First-principles data

1. amorphous In-Ga oxide (In:Ga = 1:1), O atom (neighbours Ga at 1.86 Å (which has 4 O), Ga at 1.93 Å (4 O), In at 2.15 Å (5 O); 2.95 Å from the defect) at an O vacancy with one H 3.2 Å away (charge 0; as H on metal; the missing O was bonded to 1 In and 2 Ga; the metals nearest to the vacant site are In at 1.6 Å, Ga at 2.0 Å, Ga at 2.7 Å, Ga at 3.5 Å and In at 3.7 Å): HSE06 on r²SCAN geometries (remark: a learned potential made the glass; this form is never the stable one in HSE06) s-like net spin within the atom's PAW radius 0.005 electrons, p-orbital spin population in the atom's PAW sphere 0.053 electrons
2. Si–C bond breaking by HF molecules in aqueous solution for SiF₃–CF₃, a cluster model of an unexposed or plasma-treated low-k dielectric film, microsolvated by 3 extra waters, 1 mol/L etchant, associative route: PBE0-D3(BJ)/SMD//B3LYP-D4 (remark: this method missed its lab check) ΔG(separated reactants → reactant complex) at 25 °C 33.8 kJ mol⁻¹, G(adduct intermediate) − G(separated reactants) at 25 °C -44.6 kJ mol⁻¹, relative free energy of the second TS (reference: separated reactants), Si–O bond forming and Si–C bond breaking with transfer of H, 25 °C 76.7 kJ mol⁻¹, Gibbs free energy of the product complex relative to the separated reactants at 25 °C -142.0 kJ mol⁻¹
3. otherwise bare Si(001) 2×1 surface whose outermost layer is Ge, reaction SbH* → Sb* + H* (decomposition of an adsorbed fragment; the group's H moves to a surface Ge atom that is two bonds from its site) bridging the two atoms of one dimer (Ge and Ge), A_cell = 2.36 nm²: r²SCAN+rVV10 (remark: the path was followed in a higher electronic state) equilibrium length of the product's newly created H-Ge bond 1.54 Å
4. cubic GaP, Ga-site vacancy next to the H interstitial, charge 0, spin 1, about C3v symmetry, nucleus: Ga with 4 P at 2.36 to 2.38 Å, 2.36 Å from the atom with the most spin, mean of 6 alike: r²SCAN on HSE06 geometries (remark: rough, as it's sensitive to the k-mesh; the isotropic part lacks core polarization; in a test radical the isotropic part was over 25% off the all-electron value) gallium-69 contact hyperfine constant -12.4 MHz, ⁶⁹Ga anisotropic hyperfine parameter b (A∥ = a + 2b) 2.83 MHz
5. bilayer of a-Al₂O₃ on top of a-InGa₃Zn₂O₈, O atom (bonded to 1 O at 1.47 Å, 1 Al at 1.86 Å and 1 Ga at 1.97 Å; bonded to the added O; 0.8 Å into the amorphous InGa3Zn2O8 from the interface) at interstitial O (charge 0; 0.9 Å into the amorphous InGa3Zn2O8 from the interface) in a stack: HSE06 ΔSCF (remark: atoms' shifts narrowly missed their lab check; one small model of the interface) oxygen 1s binding energy minus its average over the interior of the amorphous InGa₃Zn₂O₈ lacking the defect 1.99 eV
6. V-doped InGaZnO₄ (R3m, 11.1% of In sites substituted, 1.4×10²¹ cm⁻³), periodically doped crystal, Ga and Zn segregated by layer, neutral dopants in a Cs configuration, cell held at the pristine r2SCAN size and shape, no spin-orbit interaction: HSE06 on r²SCAN geometries (remark: not checked against measurements; another form is close in energy, and other methods may prefer it; the relaxation didn't fully converge) ⟨E⟩ − E_VBM of the lowest majority-spin V d conduction-band level 4.39 eV, bottom of the lowest majority-spin V d level in the conduction band, above the valence band edge 4.36 eV, upper band edge of the lowest majority-channel V d state in the conduction band relative to the VBM 4.42 eV, occupancy of the lowest majority-spin V d resonance in the conduction band 0.0 %, percentage of the lowest majority-spin V d level in the conduction band residing on V 86 %
7. wet-etch step cleaving the Ge-H bond of GeH(SiH₃)₂-H (SiGe cluster model) with F⁻ and NH₄⁺ in water, 3 more waters included explicitly, 1 mol dm⁻³ etchant with its components already associated, proceeds directly with no adduct: r²SCAN-D4/SMD//B3LYP-D4 (remark: this method missed its lab check; ωB97M-V's barriers for Ge and SiGe are far above those from measured etch rates) Gibbs energy of activation at 25 °C taken as the largest increase from the reactants or any preceding minimum 132.5 kJ mol⁻¹, log10 k (Eyring, per bond, k in s⁻¹, 25 °C, 1 M preassociated etchant) -10.4
8. P substituting for Al at the coincidence interface of IrAl(110) with O-terminated α-quartz SiO2(0001), substituting for Al 0.5 Å from the interface plane, one solute atom per 1.27 nm², matched at 10:6 surface cells, rotated by 0°, SiO2 strained by 1.4% and -0.6%: r2SCAN (remark: not checked against measurements; an idealized interface, with no sites tried inside the SiO2; the partner has distorted; the host has moments that may be an artifact; the solute relaxes over 1 Å off that site) energy of the segregated solute minus that of the solute on a substitutional site in bulk IrAl -2.59 eV
9. Ge(111), with one H on each top Ge atom, etch step (*Ge)SiCl3 + HF(g) + H2O(g) → *GeH + H2O(g) + SiCl3F(g) (HF breaking the last Si-Ge back bond, with H2O as the proton's relay), 1.25 nm² cell: r²SCAN+rVV10 (remark: not checked against measurements) E_coads (both molecules before reaction, negative when bound) -0.82 eV, E_rxn (non-interacting products minus non-interacting reactants) -0.87 eV, ΔE (separated reactants → adsorbed products) -1.27 eV, energy change on desorption of both gaseous product molecules 0.40 eV
10. a-In–Ga–Zn–O with cation ratio In:Ga:Zn = 1:1:2, O atom (bonded to 2 Ga; 3.14 Å from the defect) at an O vacancy holding one H (charge +1; as H on metal; the missing O was bonded to 1 In and 2 Zn; nearest metals Zn at 1.9 Å, Zn at 1.9 Å, In at 2.8 Å, Ga at 3.2 Å and Ga at 3.4 Å): r2SCAN (remark: such values missed their lab check; a learned potential made the glass; the sign means little, as η is near 1) C_Q (e²qQ/h) of ¹⁷O 4.63 MHz, asymmetry parameter η of the electric field gradient tensor 0.91
11. zinc-blende GaAs (space group F-43m), Au on Ga's site, charge 0, spin 1, about C3v symmetry, nucleus: Ga with 4 As at 2.43 to 2.46 Å, 3.97 Å from the atom with the most spin, mean of 3 alike: HSE06 (remark: the ground state is unsure; sensitive to the k-mesh; rough, as it's sensitive to the k-mesh; the isotropic part lacks core polarization) gallium-69 hyperfine parameter along the principal axis of weakest coupling 8.72 MHz, gallium-69 hyperfine parameter along the principal axis of second-strongest coupling 8.85 MHz, ⁶⁹Ga principal hyperfine coupling constant (largest in magnitude) 15.9 MHz
12. (CH₃)₂NNH₂ on the Ir(111) surface at a hexafluoroacetylacetonate precoverage of 1.9 nm⁻², 1.61 nm² cell, hfac: hexafluoroacetylacetonate: optB88-vdW//rev-vdW-DF2 (remark: the same calculation in rev-vdW-DF2 missed its lab check on clean surfaces) chemisorption or physisorption energy (negative if bound) -2.32 eV
13. monoclinic HfO₂ (space group P2₁/c), Ta on the Hf site next to the H interstitial, net spin moment: 1 μB for charge -1, 2 μB for charge -2, metastable defect configuration for charge -1: HSE06 (remark: the pair isn't bound at some charges) charge-state transition level (1-/2-) referenced to the VBM 5.31 eV, charge-state transition level (1-/2-) under the CBM 0.41 eV
14. amorphous In-Zn oxide (In:Zn = 1:2), In atom (bonded to 5 O at 2.06 to 2.29 Å), defect-free, quenched sample 4: r2SCAN (remark: such values missed their lab check, which had only other elements; a learned potential made the glass) ¹¹⁵In NMR quadrupolar coupling parameter C_Q -74 MHz, asymmetry parameter η of the electric field gradient tensor 0.73
15. tin on the gallium site with added hydrogen near the interface of a-HfO₂ on a-InGaZnO₄, distance from interface 2 into the amorphous InGaZnO₄: 2.4 Å: HSE06 (remark: one site in one model) net spin moment of the cell at charge +2 0.00 μ_B
16. magnesium interstitial in amorphous CaMgSi₂O₆, +1 charge state, Fermi level at the middle of the gap, averaged over supercells using the most stable site in each: HSE06 on r²SCAN geometries (remark: not checked against measurements; a learned potential made the glass; charge or spin leaves the guest in some cells; an electronic state is unsure) solution energy (atomic Mg reference) -2.20 eV
17. aqueous acid attack by H₃O⁺ on cluster-modeled SiGe (SiH₂(OH)-GeH₃) with hydrolytic Si-Ge bond rupture, 3 extra explicit H2O, [etchant] = 1 M, direct route, no adduct: PBE0-D3(BJ)/SMD//B3LYP-D4 (remark: this method missed its lab check; in ωB97M-V/SMD it lies below a neighboring minimum, so is no barrier from that side; probably too high, as the hydronium must stay beside the bond) Gibbs energy ΔG at 25 °C of transition state 2 (2 hydrogen transfers) referenced to infinitely separated reactants 101.3 kJ mol⁻¹
18. WCl₅ on Si-CH₃-terminated α-cristobalite SiO₂(101) (4.9 Si-CH₃ per nm²), non-dissociative adsorption, θ = 0.61 nm⁻²: r²SCAN+rVV10 (remark: at best metastable, as a reacted form is lower in r2SCAN+rVV10) closest nonbonded contact between adsorbate Cl and surface Si 3.55 Å, largest adsorption-induced change in W-Cl bond length 0.078 Å
19. a free-standing (101) film of 8 cation layers cut from polar orthorhombic (Pca21) Hf0.5Zr0.5O2, polar axis c, Hf and Zr in alternate planes, with 1 × (O added as a peroxide) on each face per 37 Å² cell: r²SCAN+rVV10 (remark: not checked against measurements; it may have no barrier to the lower form; only metastable) average bond length in cation layer 1 from the positive polar surface 2.100 Å, average bond length in cation layer 2 from the positive polar surface 2.141 Å, average bond length in cation layer 3 from the positive polar surface 2.146 Å, average bond length in cation layer 4 from the positive polar surface 2.120 Å, average bond length in cation layer 5 from the positive polar surface 2.125 Å, average bond length in cation layer 6 from the positive polar surface 2.157 Å
20. a-In–Ga–Zn–O with cation ratio In:Ga:Zn = 3:1:2, O atom (neighbours In at 2.07 Å (which has 6 O), In at 2.13 Å (6 O), In at 2.15 Å (6 O)), no defects, quench #5, broadening = 1 eV, energy calibrated to expt. ZnO peak: LAK with a full core hole on r²SCAN geometries (remark: not checked against measurements; a learned potential made the glass) absolute height of the 1st of 3 peaks in the oxygen K-edge absorption spectrum 0.97 Mb, σ_peak (O K-edge, 2nd of 3 peaks) 0.68 Mb, absolute height of the 3rd of 3 oxygen K-edge absorption peaks 0.69 Mb
21. non-crystalline Ga-Zn oxide of metal composition Ga:Zn = 1:5, O atom (neighbours Zn at 1.84 Å (which has 4 O), Zn at 1.98 Å (4 O), Zn at 1.99 Å (4 O), Zn at 2.09 Å (4 O)), no defects, quench #5, broadening = 1 eV, energy calibrated to expt. ZnO peak: LAK with a full core hole on r²SCAN geometries (remark: such values missed their lab check; a learned potential made the glass) photon energy at which the O K-edge absorption cross section first reaches 0.25 Mb 531.91 eV, E_centroid (O K-edge XAS, 528–548 eV) 538.57 eV, photon energy of the 1st of 3 absorption maxima at the oxygen K edge 535.5 eV, energy of the 2nd of 3 peaks in the O K-edge XANES 539.2 eV, O K-edge absorption peak energy (3rd of 3 peaks) 545.3 eV
22. near-interface O vacancy in SiO₂/4H-SiC(11̄00), z = 0.4 Å into a-SiO₂ (z = 0 at interface 1), bonding neighbors: 2 Si: r2SCAN (remark: one site in one model; its rebonding leaves an atom further out short of a bond; involves a charge that breaks a bond of the interface's own; the same calculation in HSE06 missed its lab check) 0/-1 trap level above the valence band edge of 4H-SiC 2.09 eV
23. prereaction complex for gas-phase formation of NbF₃I₂ and HF from NbF₄I and HI by protonolysis, multiplicity = 1: ωB97M-V//ωB97X-D3(BJ) (remark: not checked against measurements) H_rel (298 K, separated reactants as zero) -17.5 kJ mol⁻¹
24. clean (110) face of GaAs, reaction Ga(CH3)3(g) → Ga(CH3)2* + CH3* (dissociative adsorption; Ga(CH3)2 goes to the Bi atom and CH3 to the Ga atom) at two bonded surface atoms (bare Ga and bare Bi), in-plane supercell area 1.35 nm²: r²SCAN+rVV10 change in activation energy on including ZPE, with the adsorbed state as the initial state 0.00 eV, ΔE_ZPE of the TS with respect to the separated reactants 0.06 eV, zero-point energy correction to the adsorption energy before reaction 0.06 eV, ΔZPE of reaction (separated reactants → product) 0.05 eV